We ran r2SCAN+rVV10//rev-vdW-DF2 on the reaction Rh(MeCp)(chd)* → Rh(cyclo[C(CH2)CHCHCHCH])(chd)* + H* on Rh(111) precovered with 7.6 O per nm² (1.57 nm² cell, chd: 1,3-cyclohexadiene) (remark: the same calculation in rev-vdW-DF2 missed its lab check on clean surfaces' barriers; the layer has a lower arrangement that the search missed; the barrier may be too high, as the path starts above the reactants' lowest state; the layer rearranges into a higher form than its reference, and a lower one may exist; the search may have missed a lower arrangement of the layer; the slab's lower magnetic state isn't used; it binds differently on the clean surface) and found that its TS energy shift, covered minus clean surface, gas-referenced is 0.60 eV.
When the surface reaction SiH₂I₂* → SiH₂I* + I* over CoSi(100) (Co/Si termination) at a Me-amd coverage of 3.2 per nm² (1.56 nm² cell, Me-amd: N,N'-dimethylacetamidinate) is calculated with r2SCAN+rVV10//rev-vdW-DF2 (remark: the same calculation in rev-vdW-DF2 missed its lab check on clean surfaces' barriers; the layer has a lower arrangement that the search missed; the saddle has no imaginary mode on a rigid slab; the saddle is mainly another motion than the bond's breaking; the slab's lower magnetic state isn't used; it binds differently on the clean surface; the clean surface's cell may differ in width), the TS energy shift, covered minus clean surface, gas-referenced is 2.33 eV.
We ran RPBE//rev-vdW-DF2 on SiH₃N(CH₃)₂* dissociation to SiH₂N(CH₃)₂* + H* on the (111) face of Si-terminated CoSi₂ carrying 0.7 diisopropyl-diazabutadiene per nm² (1.49 nm² cell, iPr-dad: 1,4-diisopropyl-1,4-diazabutadiene) (remark: the clean surface was searched harder than the layer; the saddle is mainly another motion than the bond's breaking; the clean surface's cell may differ in width; the clean surface's value is doubtful) and found that its TS energy shift, covered minus clean surface, gas-referenced is 0.18 eV.
We ran rev-vdW-DF2 on the elementary step CH₃CH₂I* → CH₂CH₂I* + H* on PF₃-covered Ru(0001) with 2.9 preadsorbed PF₃ per nm² (1.02 nm² cell) (remark: this method missed its lab check on clean surfaces' barriers; the clean surface's value is doubtful) and found that its TS energy shift, covered minus clean surface, gas-referenced is 0.66 eV.
When the reaction Mo(C6H6)(CO)3* → Mo(cyclo[CCHCHCHCHCH])(CO)3* + H* on Mo(110) precovered with 11.4 H per nm² (1.75 nm² cell) is calculated with optB88-vdW//rev-vdW-DF2 (remark: the same calculation in rev-vdW-DF2 missed its lab check on clean surfaces' barriers; the barrier may be too high, as the path starts above the reactants' lowest state; it binds differently on the clean surface), the TS energy shift, covered minus clean surface, gas-referenced is 2.01 eV.
When SiHCl₃* → SiCl₃* + H* on Si-terminated C54-TiSi₂(111) with 10.3 Cl/nm² preadsorbed (1.36 nm² cell) is calculated with rev-vdW-DF2 (remark: this method missed its lab check on clean surfaces' barriers; the layer has a lower arrangement that the search missed; the barrier may be too high, as the path starts above the reactants' lowest state; the surface itself rearranges; counts from the reactant's rearranged layer; the top may be too high, as its layer is in a higher form than the reactant's; may include a further rebuilding of the surface; a lower path, on which other bonds change too, may exist; the clean surface's value is doubtful), the TS energy shift, covered minus clean surface, gas-referenced is 2.04 eV.
When Ni(PF₃)₄* → Ni(PF₃)₃* + PF₃* over NiSi(111) terminated by Ni and Si, H precoverage 2.6 nm⁻² (1.54 nm² cell) is calculated with rev-vdW-DF2 (remark: this method missed its lab check on clean surfaces' barriers; the clean surface was searched harder than the layer), the TS energy shift, covered minus clean surface, gas-referenced is 0.30 eV.
When the elementary step HCl* → Cl* + H* on the Si-terminated Mo₃Si(110) surface bearing 8.9 pre-adsorbed Cl per nm² (1.35 nm² cell) is calculated with RPBE//rev-vdW-DF2 (remark: the layer rearranges into a higher form than its reference, and a lower one may exist; the clean surface's value is doubtful), the TS energy shift, covered minus clean surface, gas-referenced is 1.83 eV.
We ran optB88-vdW//rev-vdW-DF2 on the reaction Mo((CH3)3CN)2(N(CH3)2)2* → Mo(CH3C(CH2)(CH3)N)((CH3)3CN)(N(CH3)2)2* + H* on Si-terminated tetragonal MoSi2(112) precovered with 4.8 CH3 per nm² (1.65 nm² cell) (remark: the same calculation in rev-vdW-DF2 missed its lab check on clean surfaces' barriers; the surface itself rearranges; the layer rearranges into a higher form than its reference, and a lower one may exist; it binds differently on the clean surface) and found that its TS energy shift, covered minus clean surface, gas-referenced is 3.07 eV.
We ran r2SCAN+rVV10//rev-vdW-DF2 on the reaction H2* → 2 H* on Al/Co-terminated CoAl(110) precovered with 7.7 Cl per nm² (0.91 nm² cell) (remark: the same calculation in rev-vdW-DF2 missed its lab check on clean surfaces' barriers; the program warned about an electronic state; the slab's lower magnetic state isn't used; the clean surface's value is doubtful; it binds differently on the clean surface) and found that its TS energy shift, covered minus clean surface, gas-referenced is 1.08 eV.
When NH₃* → NH₂* + H* on acac-precovered Ir(211) (1.6 acac/nm²) (1.82 nm² cell, acac: acetylacetonate) is calculated with RPBE//rev-vdW-DF2 (remark: the layer has a lower arrangement that the search missed; counts from the reactant's rearranged layer; the search may have missed a lower arrangement of the layer; the clean surface's cell may differ in width), the TS energy shift, covered minus clean surface, gas-referenced is 0.25 eV.
We ran RPBE//rev-vdW-DF2 on AlCl₃* → AlCl₂* + Cl* on Al/Ni-terminated NiAl(110) with 1.2 iPr-amd per nm² (1.64 nm² cell, iPr-amd: N,N'-diisopropylacetamidinate) (remark: the barrier may be too high, as the path starts above the reactants' lowest state; the clean surface's cell may differ in width) and found that its TS energy shift, covered minus clean surface, gas-referenced is 0.81 eV.
When the WSi₂(112) surface reaction W(CH₃)₆* → W(CH₂)(CH₃)₅* + H* (tetragonal structure, Si-terminated slab, 7.2 at./nm² of preadsorbed H) (1.24 nm² cell) is calculated with optB88-vdW//rev-vdW-DF2 (remark: the same calculation in rev-vdW-DF2 missed its lab check on clean surfaces' barriers; only an estimate, as no saddle converged; the clean surface's value is doubtful), the TS energy shift, covered minus clean surface, gas-referenced is 0.01 eV.
We ran optB88-vdW//rev-vdW-DF2 on the reaction Cu(P(CH3)3)(acac)* → Cu(P(CH3)3)* + acac* on Al-terminated θ-CuAl2(001) precovered with 8.2 O per nm² (1.83 nm² cell, acac: acetylacetonate) (remark: the same calculation in rev-vdW-DF2 missed its lab check on clean surfaces' barriers; the layer has a lower arrangement that the search missed; the saddle has no imaginary mode on a rigid slab; the surface itself rearranges; counts from the reactant's rearranged layer; the search may have missed a lower arrangement of the layer; the saddle is mainly another motion than the bond's breaking; it binds differently on the clean surface; the clean surface's cell may differ in width; the clean surface's value is doubtful) and found that its TS energy shift, covered minus clean surface, gas-referenced is 0.03 eV.
We ran RPBE//rev-vdW-DF2 on the reaction OH* → H* + O* on Ru/Si-terminated CsCl-type RuSi(110) precovered with 10.3 O per nm² (0.97 nm² cell) (remark: the layer has a lower arrangement that the search missed; the surface itself rearranges; counts from the reactant's rearranged layer; may include a further rebuilding of the surface; the barrier may be too low, as DFT didn't follow the whole path) and found that its TS energy shift, covered minus clean surface, gas-referenced is -0.40 eV.
When the reaction NiCp(NO)* → Ni(NO)* + (Cp)* on Si-terminated NiSi2(111) precovered with 15.6 Ni per nm² (1.15 nm² cell) is calculated with rev-vdW-DF2 (remark: this method missed its lab check on clean surfaces' barriers; the surface itself rearranges; the clean surface was searched harder than the layer; it binds differently on the clean surface), the TS energy shift, covered minus clean surface, gas-referenced is -0.73 eV.
We ran rev-vdW-DF2 on the reaction IrF6* → IrF5* + F* on Si-terminated IrSi(011) (axes b < a < c) precovered with 19.1 Ir per nm² (1.57 nm² cell) (remark: this method missed its lab check on clean surfaces' barriers; the surface itself rearranges; it binds differently on the clean surface; the clean surface's value is doubtful) and found that its TS energy shift, covered minus clean surface, gas-referenced is 1.88 eV.